Calculated properties

* Ge(001)-2×1 with adsorbed H on all spectator sites, band of the antisymmetric stretch of H bonded to B and Ge (mixed with the symmetric stretch of H bonded to B and Ge; one mode per cell) at the reacting site after the step B2H6(g) → BH3* + BH3(g) (at the two atoms of one dimer (bare Ge and bare Ge)), cell area 2.6 nm²: PBEsol (remark: not checked against measurements; the product may have lower forms) IR intensity per cell with the field normal to the surface 2.0 km/mol
* AlN, S$_{N}$–S$_{N}$, charge -1, spin 1/2, about Cs symmetry, nucleus: Al with 4 N at 1.89 to 1.91 Å, 2.64 Å from the atom with the most spin, mean of 2 alike: HSE06 (remark: the isotropic part lacks core polarization) ²⁷Al principal hyperfine constant A$_{ii}$ (smallest in magnitude) -3.33 MHz, ²⁷Al principal hyperfine constant A$_{ii}$ (middle in magnitude) -3.40 MHz, largest-magnitude principal value of the ²⁷Al hyperfine tensor 24.0 MHz
* Si$_{3}$N$_{4}$/GaN structure with polar interfaces, N atom (bonded to 3 Si at 1.68 to 1.81 Å; 2.8 Å from the defect's centre; 5.1 Å into the amorphous Si3N4 from the interface at the Ga face (0001) of GaN) at an N dangling bond (backed by two Si) (charge -1; 3.2 Å into the amorphous Si3N4 from the interface at the Ga face (0001) of GaN) in a stack: r²SCAN ΔSCF on HSE06 geometries (remark: atoms' shifts narrowly missed their lab check; one small model of the interface; the defect has rebonded away from its first site) ΔE$_{B}$(N 1s) relative to the same atom in the defect-free system -0.29 eV
* alpha-quartz SiO$_{2}$, Li$_{i}$–C$_{O}$, total magnetization (μB): 1 for q = +2, 2 for q = +1, metastable minimum for q = +2: HISS (remark: one charge is never the lowest (negative U); it has rearranged away from the named sites; the pair isn't bound at some charges; one vibration describes it poorly; such barriers missed their lab check, and real ones can be far lower) classical hole-capture energy barrier from the crossing of the configuration-coordinate curves, initial charge +1 0.06 eV, Marcus activation energy for hole capture by the defect in charge state +1 0.00 eV
* gas-phase abstraction reaction of MoI$_{4}$ with CH$_{3}$ to give MoI$_{3}$ and CH$_{3}$I: ωB97M-V//ωB97X-D3(BJ) (remark: this method missed its lab check on transition metals' reaction enthalpies) molar reaction enthalpy Δ$_{r}$H at T = 298 K -37.9 kJ/mol, molar Gibbs energy change on reaction at 100 °C and a pressure of 1 bar -47.1 kJ/mol, molar Gibbs energy change on reaction at 200 °C and a pressure of 1 bar -49.9 kJ/mol, molar Gibbs energy change on reaction at 300 °C and a pressure of 1 bar -52.5 kJ/mol, molar Gibbs energy change on reaction at 400 °C and a pressure of 1 bar -55.0 kJ/mol
* In-Zn-O in the amorphous phase (In:Zn at. ratio 1:1), O atom (of a hydroxyl; neighbours Zn at 1.98 Å (which has 3 O), In at 2.30 Å (6 O), Zn at 2.40 Å (5 O); H at 0.991 Å; 0.99 Å from the defect) at interstitial H (charge -1; as a hydroxyl; nearest metals Zn at 2.3 Å, In at 2.5 Å, Zn at 2.5 Å, Zn at 2.7 Å and In at 3.0 Å): HSE06 on r²SCAN geometries (remark: such values missed their lab check; a learned potential made the glass; it may ionize in a larger cell; metals trap two of the electrons, and in HSE06 such forms are almost never as stable as charge +1; includes a lasting rearrangement of the glass) electric quadrupole coupling constant C_Q of the O-17 nucleus 5.45 MHz, quadrupolar asymmetry 0.65
* amorphous TaC with one Ta atom replaced by V, mean value over the sites sampled: PBEsol on r²SCAN geometries (remark: not checked against measurements; a learned potential made the glass; some hops differ from the host atom's; sites were chosen for an easy hop of the host's atom) binding energy with an adjacent tantalum vacancy, positive when binding is favorable -0.16 eV, activation energy offset from tantalum self-diffusion by vacancy hopping (migration energy difference minus vacancy binding energy) -0.10 eV
* CdI2-type HfS$_{2}$, B$_{S}$: r²SCAN+rVV10 with HSE06 band edges (+3/+1) thermodynamic transition level above the valence band edge 1.08 eV, (+3/+1) thermodynamic transition level below the conduction band edge 0.77 eV, (+1/−2) thermodynamic transition level above the valence band edge 1.54 eV, (+1/−2) thermodynamic transition level below the conduction band edge 0.31 eV
* initially bare cubic TaN(100), then modified (N replaced by 3 Cl: 1.3 per nm²), recoil ejection of Cl from the surface, 0.77 nm² slab at 0 K, outermost Cl launched along the outward normal, 1 bond to substrate Ta: r²SCAN molecular dynamics (remark: not checked against measurements; the fragment may still share charge with the slab where its flight was stopped; r2SCAN probably overstates the slab's magnetism; from the kinematics of one elastic head-on hit from behind, so not a sputtering threshold) lowest helium-ion bombardment energy capable of producing the threshold recoil 12.4 eV, lowest neon-ion bombardment energy capable of producing the threshold recoil 4.88 eV, lowest argon-ion bombardment energy capable of producing the threshold recoil 4.53 eV, lowest krypton-ion bombardment energy capable of producing the threshold recoil 5.40 eV, lowest xenon-ion bombardment energy capable of producing the threshold recoil 6.74 eV, threshold incident electron energy E$_{th}$ for knock-on ejection 68.3 keV
* Ti-alloyed polar Pca2₁ Hf$_{0.25}$Zr$_{0.75}$O$_{2}$ with Ti on 3.12% of cation sites, cell and ions relaxed to zero stress, single Zr$_{24}$Hf$_{7}$TiO$_{64}$ SQS cell: HSE06 (remark: not checked against measurements) ⟨ε$_{∞}$⟩ 4.66
* bare W(110) surface, Ti atom (in Cl3Ti; bonded to 3 Cl, and to 4 W of the surface) of the adsorbed product of the step TiCl4 → TiCl3* + Cl*, areal coverage of 0.88 per square nanometer: PBEsol ΔSCF on r²SCAN+rVV10 geometries (remark: its lab check passed, but had no case like this; its calibration, in a metal, may not carry over; the product may have lower forms; less sure for a transition metal in a compound) E$_{B}$(Ti 2p3/2) (E$_{F}$ = 0, calibrated to one experimental line) 454.64 eV
* H-terminated Si(100)-(2×1), one H per dimer atom, etch step I(g) → I (on its neighbour Si), with the surface's Si-Si (the named bond) parted, and Si-H formed (the first reaction of I• near the Si-Si dimer bond of (*Si)2(*SiH)SiI), 1.18 nm² surface cell: HSE06-D3(BJ)//r²SCAN+rVV10 (remark: this method missed its lab check on barriers; a barrierless path may exist; another bond may react more easily; semilocal DFT tends to lower or remove radicals' barriers; the etchant has already bound at the start; the saddle may be that of another motion; without the halogen atom's spin-orbit coupling) saddle-point energy relative to the separated reactants -0.63 eV
* Ga-Zn-O in the amorphous phase (Ga:Zn at. ratio 1:1), Zn atom (bonded to 5 O; 2.96 Å from the defect) at interstitial H (charge -1; as a hydroxyl; nearest metals Zn at 2.4 Å, Zn at 2.5 Å, Ga at 2.6 Å, Ga at 2.8 Å and Zn at 3.0 Å): LAK on r²SCAN geometries (remark: such values missed their lab check; a learned potential made the glass; metals trap two of the electrons; includes a lasting rearrangement of the glass; the sign means little, as η is near 1) ⁶⁷Zn C_Q -17.6 MHz
* amorphous 1:2:1 indium-gallium-zinc oxide, Ga atom (bonded to 4 O at 1.82 to 1.87 Å), undefected host, quenched structure no. 5: LAK on r²SCAN geometries (remark: such values missed their lab check; a learned potential made the glass) C_Q (e²qQ/h) of ⁷¹Ga 17.0 MHz
* MoSi$_{2}$ (space group I4/mmm), cleavage through a sheet of F on Si sites in the (001) plane, C11b structure, F sheet of 2.44 nm⁻² or 1 per 4 primitive surface cells, uncharged cell, fracture plane between atomic layers spaced 1.33 Å, Si outermost on each face, relaxed cleaved surface carrying the F: r2SCAN vacuum work function (of the face with F) 4.7 eV
* a-InGaZnO$_{4}$ model prepared by cooling at 3 K/ps, nearest metal to an H on metal at interstitial H (charge -1): HSE06 ΔSCF on r²SCAN geometries (remark: not checked against measurements; a learned potential made the glass; without the cell's charged background, about 0.2 eV higher per unit of positive charge; most sites include a lasting rearrangement of the glass; most sites probably have a lower form) avg. ΔBE(In 3d) (8 In sites, vs. mean In BE of the defect-free film) -0.13 eV, ΔE$_{B}$(In 3d) relative to the In average in the defect-free film (minimum of 8 In sites) -0.37 eV, In 3d BE shift vs. the defect-free film's In mean (highest of 8 sites occupied by In) 0.57 eV, In 3d XPS binding energy shift from the indium average of the defect-free film, mean of the 3 sites coordinated to 4 O and 1 H -0.23 eV, In 3d XPS binding energy shift from the indium average of the defect-free film, mean of the 4 sites coordinated to 5 O and 1 H -0.24 eV